DFT results

1. wurtzite gallium(III) nitride, Be replacing Ga adjacent to a N vacancy defect, global-minimum configuration found for each charge state: HSE (remark: not checked against measurements) change in formation energy at a hydrostatic volume change of -1.5% (charge 0) -162 meV, change in formation energy at a hydrostatic volume change of +1.5% (charge 0) 143 meV, change in formation energy at -2% biaxial strain in the (001) plane (charge 0) -624 meV, change in formation energy at +2% biaxial strain in the (001) plane (charge 0) 477 meV, change in formation energy at -1% strain under uniaxial stress along [100] in the most favourable orientation (charge 0) -98 meV, change in formation energy at +1% strain under uniaxial stress along [100] in the most favourable orientation (charge 0) 89 meV
2. 4H-carborundum, Mg replacing Si adjacent to N replacing C, global-minimum configuration found for each charge state: HSE (remark: not checked against measurements) change in formation energy at a hydrostatic volume change of -1.5% (charge -1, Fermi level at the valence band top) 95 meV, change in formation energy at a hydrostatic volume change of +1.5% (charge -1, Fermi level at the valence band top) -97 meV, change in formation energy at -2% biaxial strain in the (001) plane (charge -1, Fermi level at the valence band top) 184 meV, change in formation energy at +2% biaxial strain in the (001) plane (charge -1, Fermi level at the valence band top) -388 meV, change in formation energy at -1% strain under uniaxial stress along [100] in the most favourable orientation (charge -1, Fermi level at the valence band top) -27 meV, change in formation energy at +1% strain under uniaxial stress along [100] in the most favourable orientation (charge -1, Fermi level at the valence band top) -101 meV
3. Si2N2O [Cmc21], Al on Si's site next to P on Si's site, in its lowest form at each charge: HSE (remark: the pair may not be bound; not checked against measurements) change in formation energy at a hydrostatic volume change of -1.5% (charge -2, Fermi level at the valence band top) 219 meV, change in formation energy at a hydrostatic volume change of +1.5% (charge -2, Fermi level at the valence band top) -212 meV, change in formation energy at -2% biaxial strain in the (001) plane (charge -2, Fermi level at the valence band top) 612 meV, change in formation energy at +2% biaxial strain in the (001) plane (charge -2, Fermi level at the valence band top) -554 meV, change in formation energy at -1% strain under uniaxial stress along [100] (charge -2, Fermi level at the valence band top) 80 meV, change in formation energy at +1% strain under uniaxial stress along [100] (charge -2, Fermi level at the valence band top) -90 meV
4. zincblende gallium(III) arsenide [F-43m, no. 216], Cu replacing Ga adjacent to the Li interstitial, global-minimum configuration found for each charge state: HSE change in formation energy at a hydrostatic volume change of -1.5% (charge -1, Fermi level at the valence band top) 10 meV, change in formation energy at a hydrostatic volume change of +1.5% (charge -1, Fermi level at the valence band top) -12 meV, change in formation energy at -2% biaxial strain in the (001) plane in the most favourable orientation (charge -1, Fermi level at the valence band top) -72 meV, change in formation energy at +2% biaxial strain in the (001) plane in the most favourable orientation (charge -1, Fermi level at the valence band top) -162 meV, change in formation energy at -1% strain under uniaxial stress along [110] in the most favourable orientation (charge -1, Fermi level at the valence band top) -57 meV, change in formation energy at +1% strain under uniaxial stress along [110] in the most favourable orientation (charge -1, Fermi level at the valence band top) -39 meV
5. diamond cubic Si [Fd-3m], In on Si's site next to S on Si's site, in its lowest form at each charge: HSE change in formation energy at a hydrostatic volume change of -1.5% (charge +1, Fermi level at the valence band top) 97 meV, change in formation energy at a hydrostatic volume change of +1.5% (charge +1, Fermi level at the valence band top) -97 meV, change in formation energy at -2% biaxial strain in the (001) plane in the most favourable orientation (charge +1, Fermi level at the valence band top) 242 meV, change in formation energy at +2% biaxial strain in the (001) plane in the most favourable orientation (charge +1, Fermi level at the valence band top) -10 meV, change in formation energy at -1% strain under uniaxial stress along [110] in the most favourable orientation (charge +1, Fermi level at the valence band top) 108 meV, change in formation energy at +1% strain under uniaxial stress along [110] in the most favourable orientation (charge +1, Fermi level at the valence band top) -2 meV
6. diamond-cubic germanium [Fd-3m, no. 227], substitutional Al dopant adjacent to the Li interstitial, global-minimum configuration found for each charge state: HSE change in formation energy at a hydrostatic volume change of -1.5% (charge 0) 61 meV, change in formation energy at a hydrostatic volume change of +1.5% (charge 0) -59 meV, change in formation energy at -2% biaxial strain in the (001) plane in the most favourable orientation (charge 0) 107 meV, change in formation energy at +2% biaxial strain in the (001) plane in the most favourable orientation (charge 0) -102 meV, change in formation energy at -1% strain under uniaxial stress along [110] in the most favourable orientation (charge 0) 21 meV, change in formation energy at +1% strain under uniaxial stress along [110] in the most favourable orientation (charge 0) -30 meV
7. 2H-aluminium nitride, Mg replacing Al adjacent to Mg replacing Al, global-minimum configuration found for each charge state: HSE (remark: not checked against measurements) change in formation energy at a hydrostatic volume change of -1.5% (charge +1, Fermi level at the valence band top) 222 meV, change in formation energy at a hydrostatic volume change of +1.5% (charge +1, Fermi level at the valence band top) -222 meV, change in formation energy at -2% biaxial strain in the (001) plane (charge +1, Fermi level at the valence band top) 297 meV, change in formation energy at -1% strain under uniaxial stress along [100] in the most favourable orientation (charge +1, Fermi level at the valence band top) 15 meV, change in formation energy at +1% strain under uniaxial stress along [100] in the most favourable orientation (charge +1, Fermi level at the valence band top) -106 meV
8. monoclinic HfO2 [P21/c], Ba on Hf's site next to interstitial H, in its lowest form at each charge: HSE (remark: not checked against measurements) change in formation energy at a hydrostatic volume change of -1.5% (charge -1, Fermi level at the valence band top) 377 meV, change in formation energy at a hydrostatic volume change of +1.5% (charge -1, Fermi level at the valence band top) -418 meV, change in formation energy at +2% biaxial strain in the (001) plane (charge -1, Fermi level at the valence band top) -868 meV, change in formation energy at -1% strain under uniaxial stress along [100] (charge -1, Fermi level at the valence band top) 163 meV, change in formation energy at +1% strain under uniaxial stress along [100] (charge -1, Fermi level at the valence band top) -181 meV
9. rocksalt magnesia, N replacing O adjacent to Na replacing Mg, global-minimum configuration found for each charge state: HSE (remark: the supercell may bias an open shell's anisotropy; not checked against measurements) change in formation energy at a hydrostatic volume change of -1.5% (charge -1, Fermi level at the valence band top) 134 meV, change in formation energy at a hydrostatic volume change of +1.5% (charge -1, Fermi level at the valence band top) -133 meV, change in formation energy at -2% biaxial strain in the (001) plane in the most favourable orientation (charge -1, Fermi level at the valence band top) 195 meV, change in formation energy at +2% biaxial strain in the (001) plane in the most favourable orientation (charge -1, Fermi level at the valence band top) -265 meV, change in formation energy at -1% strain under uniaxial stress along [110] in the most favourable orientation (charge -1, Fermi level at the valence band top) 20 meV, change in formation energy at +1% strain under uniaxial stress along [110] in the most favourable orientation (charge -1, Fermi level at the valence band top) -105 meV
10. rutile stannic oxide [P42/mnm, no. 136], Al replacing Sn adjacent to Nb replacing Sn, global-minimum configuration found for each charge state: HSE (remark: the supercell may bias an open shell's anisotropy; not checked against measurements) change in formation energy at a hydrostatic volume change of -1.5% (charge +1, Fermi level at the valence band top) -176 meV, change in formation energy at a hydrostatic volume change of +1.5% (charge +1, Fermi level at the valence band top) 162 meV, change in formation energy at -2% biaxial strain in the (001) plane (charge +1, Fermi level at the valence band top) -216 meV, change in formation energy at +2% biaxial strain in the (001) plane (charge +1, Fermi level at the valence band top) 139 meV, change in formation energy at -1% strain under uniaxial stress along [100] (charge +1, Fermi level at the valence band top) -22 meV, change in formation energy at +1% strain under uniaxial stress along [100] (charge +1, Fermi level at the valence band top) 16 meV
11. diamond (carbon), substitutional Pd dopant, global-minimum configuration found for each charge state: HSE (remark: the spin is unsure) change in formation energy at a hydrostatic volume change of -1.5% (charge 0) 562 meV, change in formation energy at a hydrostatic volume change of +1.5% (charge 0) -547 meV, change in formation energy at -2% biaxial strain in the (001) plane in the most favourable orientation (charge 0) 1256 meV, change in formation energy at +2% biaxial strain in the (001) plane in the most favourable orientation (charge 0) -1392 meV, change in formation energy at -1% strain under uniaxial stress along [110] in the most favourable orientation (charge 0) 254 meV, change in formation energy at +1% strain under uniaxial stress along [110] in the most favourable orientation (charge 0) -372 meV
12. α-quartz silicon dioxide, C replacing O adjacent to the K interstitial, global-minimum configuration found for each charge state: HSE (remark: the supercell may bias an open shell's anisotropy; depends on the cell's size; not checked against measurements) change in formation energy at a hydrostatic volume change of -1.5% (charge +1, Fermi level at the valence band top) 126 meV, change in formation energy at a hydrostatic volume change of +1.5% (charge +1, Fermi level at the valence band top) -110 meV, change in formation energy at -2% biaxial strain in the (001) plane (charge +1, Fermi level at the valence band top) 359 meV, change in formation energy at -1% strain under uniaxial stress along [100] in the most favourable orientation (charge +1, Fermi level at the valence band top) 56 meV, change in formation energy at +1% strain under uniaxial stress along [100] in the most favourable orientation (charge +1, Fermi level at the valence band top) -105 meV